Simulation summary

At the r2SCAN on r2SCAN+rVV10 geometries level, a surface Co atom (bonded to 9 Co, and to O of the adsorbate; 0.1 Å above the adsorbate-free surface's top heavy atom; one of 3 alike) beside the adsorbed product of the step MoO2Cl2 → MoO2Cl* + Cl* on clean (0001) surface of cobalt (areal coverage of 1.19 per square nanometer) (remark: the product may have lower forms) shows a Bader effective charge of cobalt in the ground state of 0.16 e, a Bader charge of Co with the core hole (hole charge included) of 0.04 e, a ground-state spin moment localized on Co of 1.88 μ_B, a local spin moment of Co in the presence of the core hole of 0.53 μ_B and a full span of initial-state Co 2p3/2 XPS shifts within the set of like atoms (highest − lowest) of 0.12 eV.